Simulation summary

formula  symmetry  system  theory  surface energy [J m-2]
KLiCrO4  I-4  (100) surface, 11.0 Å film  HSE06  0.16